Simulation summary

Zr5SiSb3 in P63/mcm, r2SCAN structure by PBEsol + Boltzmann transport with a constant mean free path (remark: not checked against measurements) → transverse orbital magnetoresistance Δρ/ρ at Bλ = 100 T nm (averaged over three axes) 4.8 %, transverse orbital magnetoresistance Δρ/ρ at Bλ = 1000 T nm (averaged over three axes) 87 %, orbital magnetoresistance with field parallel to current (average of three axes, B times mean free path = 100 T nm) 2.6 %, orbital magnetoresistance with field parallel to current (average of three axes, B times mean free path = 1000 T nm) 34 %
ZnO (P63mc) with Ga on 1.39% of the Zn sites (5.9×10²⁰ cm⁻³), periodic array of neutral dopants, at the undoped r2SCAN lattice by DFT-r2SCAN (remark: not checked against measurements) → difference in Fermi level depth in the conduction band (with SOC minus without, undoped host, rigid bands, equal electron count) 0.000 eV